Simulation summary

crystal & space group & case & method & change in total cell magnetization due to one vacancy [μ_B] \\
\hline
Cd$_2$Sr & Imma & neutral vacancy on the Sr sublattice & r2SCAN & 0.00 \\
K2CdO2 & Pbcn & neutral Cd vacancy & r2SCAN & 2 \\
Ti$_6$SiN$_4$ & Cmcm & neutral vacancy on the N sublattice & r2SCAN & 0.00 \\
InSb$_2$Se$_3$ & C2/m & neutral vacancy on the Sb sublattice & r2SCAN+rVV10 & 0.00 \\
GaCd$_2$AgSe$_2$S$_2$ & Cm & neutral vacancy on the Cd sublattice & r2SCAN+rVV10 & 0.33 \\
α-sodium antimony disulfide & - & neutral vacancy on the S sublattice & r2SCAN & 0.00 \\
Zn5SeS4 & I-4 & neutral Zn vacancy & r2SCAN & 1.26 \\
SnZr$_3$O$_8$ & P1 & neutral vacancy on the Zr sublattice & r2SCAN & 0.00 \\
PdBiS & P2$_1$3 & neutral vacancy on the Bi sublattice & r2SCAN & 0.00 \\
RuAuSb6 & C2/m & neutral Ru vacancy & r2SCAN+rVV10 & 0.00 \\
ordered Mg$_{0.5}$Hg$_{0.5}$Se & I$\bar{4}$2d & neutral vacancy on the Mg sublattice & r2SCAN & 0.00 \\
L10 iron palladium & - & neutral vacancy on the Pd sublattice & r2SCAN & -0.28 \\
Mo$_2$Ce$_2$C$_3$ & C2/m & neutral vacancy on the C sublattice & r2SCAN & 0.00 \\
zinc thioaluminate (ZnAl$_2$S$_4$) & I$\bar{4}$ & neutral vacancy on the S sublattice & r2SCAN & 0.00 \\
BiMg$_2$O$_6$P & Cmcm & neutral vacancy on the O sublattice & r2SCAN & 0.00 \\
In$_4$Rh$_2$Hf$_5$ & Pbam & neutral vacancy on the Hf sublattice & r2SCAN & 0.00 \\
Bi2MgSnO6 & R3 & neutral V_{Mg} center & r2SCAN & 0.00 \\
Ba$_2$SiSe$_4$ & P2$_1$/m & neutral vacancy on the Se sublattice & r2SCAN+rVV10 & 0.00 \\
Ti$_5$InN$_4$ & P6$_3$/mmc & neutral vacancy on the In sublattice & r2SCAN & 0.00 \\
TaHfC$_2$ & I4$_1$/amd & neutral vacancy on the C sublattice & r2SCAN & 0.00 \\
NbTiBiO$_6$ & P1 & neutral vacancy on the O sublattice & r2SCAN+U & 0.00 \\
Ta$_4$Cu$_2$O$_{11}$ & C2/c & neutral vacancy on the O sublattice & r2SCAN & 0.00 \\
CuMn$_6$P$_7$O$_{24}$ & P2$_1$/m & neutral vacancy on the O sublattice & r2SCAN+U & 0.00 \\
GaFe$_3$Si$_2$ & P6/mmm & neutral vacancy on the Fe sublattice & r2SCAN & 2.28 \\
Sc3In2Se6 & C2/m & neutral In vacancy & r2SCAN+rVV10 & 0.00 \\
Zr3AgN & Cmcm & neutral N vacancy & r2SCAN & 0.00 \\
ZrLa$_4$N$_4$ & R$\bar{3}$m & neutral vacancy on the N sublattice & r2SCAN & 0.47 \\
L12 Pd$_3$Fe & - & neutral vacancy on the Fe sublattice & r2SCAN & -3.64 \\
Ag$_5$Ba & P6/mmm & neutral vacancy on the Ba sublattice & r2SCAN & 0.00 \\
ZnPt$_7$Ca$_2$P$_3$ & I$\bar{4}$m2 & neutral vacancy on the Zn sublattice & r2SCAN & 0.00 \\
anti-Ruddlesden–Popper Ba4As2O & I4/mmm & neutral Ba vacancy & r2SCAN+rVV10 & 0.00 \\
CdPd$_2$ & Pnma & neutral vacancy on the Pd sublattice & r2SCAN & 0.00 \\